r²SCAN+rVV10 with HSE06 band edges run on F-43m ZnS(110) grown on F-43m ScAuSn(110) finished: valence offset (film less substrate) = -1.94 eV, conduction offset (film less substrate) = 1.30 eV
a dielectric-dependent hybrid+SOC run on β-(AlxGa1−x)2O3 (x = 0.375)/β-(AlxGa1−x)2O3 (x = 0.25) heterostructure (substrate: β-AlGaO3(001)) finished: electron barrier from the first layer into the second = -0.241 eV, calculated first layer's gap = 5.994 eV, calculated second layer's gap = 5.659 eV
r²SCAN+rVV10 run on Fm-3m HgF2(110) on C2/m Al2O3(100) finished: work of separation = 1.09 J/m², shortest distance across = 1.83 Å, interface dipole = -0.57 eV
r²SCAN+rVV10 with HSE06 band edges run on RuAl(110) on AlN(10−10) (wurtzite structure) finished: electron barrier = 3.03 eV
r2SCAN meta-GGA run on Gd3Si5/Si(001) Schottky contact, with Mo segregation finished: interface energy = 1.12 J/m²
r²SCAN+rVV10 run on P-31m Ta2N(10-10) on a P63mc AlN(11-20) substrate finished: shortest distance across = 2.06 Å, interface dipole = 0.14 eV
HSE06 hybrid DFT run on interfacial Be occupying Al or Ga lattice sites in the Al0.25Ga0.75As/GaAs(001) heterostructure, areal density 1.56 × 10¹⁴ cm⁻² finished: energy relative to the main interface site (in place of Ga, in the interior of GaAs) = -0.03 eV, energy relative to the main interface site (in place of Ga, in the third atomic layer of GaAs) = 0.00 eV, energy relative to the main interface site (in place of Al, in the second atomic layer of Al0.25Ga0.75As) = 0.01 eV, energy relative to the main interface site (in place of Al, in the interior of Al0.25Ga0.75As) = 0.04 eV
r²SCAN with HSE06 band edges run on RhIn/c-BN(001) Schottky contact (remark: this method failed its lab check) finished: electron barrier = 2.77 eV, hole barrier = 3.01 eV
r²SCAN+rVV10 run on P6/mmm NbB2(10-11) on a Fm-3m Rb2Te(110) substrate finished: shortest distance across = 2.91 Å, interface dipole = 2.09 eV
r²SCAN+rVV10 run on F-43m ZnS(110) on a P-43m Cu3VSe4(110) substrate finished: work of separation = 0.76 J/m², shortest distance across = 2.19 Å, interface dipole = 0.27 eV
HSE06+SOC run on ZnS1−xSex (x = 0.75)/Zn0.375Mg0.625S0.1875Se0.8125 heterostructure (substrate: MgS(001)) finished: electron barrier from the first layer into the second = 0.171 eV, hole barrier from the first layer into the second = 0.484 eV, calculated first layer's gap = 2.432 eV, calculated second layer's gap = 3.086 eV
r²SCAN+rVV10 run on TiSi(110) (FeB type) covered by TiAl(101) finished: spacing = 1.85 Å
r2SCAN meta-GGA run on SiO2(amorphous)/HfO2(largely crystalline) with a layer of 75% Tb–25% Pr mixed oxide (remark: a learned potential made the glass) finished: threshold shift = -0.464 V, added thickness = 2.646 Å, energy per cation from its crystalline oxide = -0.194 eV
r²SCAN+rVV10 run on F-43m AlP(110) on a P41212 SiO2(100) substrate finished: shortest distance across = 1.67 Å
HSE06+SOC run on InxGa1−xAs (x = 0.5625)/InxGa1−xSb (x = 0.25) heterostructure (substrate: InAs(001)) finished: electron barrier from the first layer into the second = 0.737 eV, hole barrier from the first layer into the second = -0.533 eV, calculated first layer's gap = 0.208 eV, calculated second layer's gap = 0.411 eV
r2SCAN meta-GGA run on TiCu2Al/Ge(001) Schottky contact finished: interface energy = 0.98 J/m²